DFT results

trigonal Na₂LiFeH₆ (P3̄m1), spins parallel
functional: DFT (PBEsol)
total magnetic moment per atom: 0.1 μ_B/atom

rhombohedral Mg₂Ti₃GaO₈ (R3̄m), on the lattice of Mg2Al3GaO8
functional: PBEsol+DMFT
calculated bandgap energy: 0.0 eV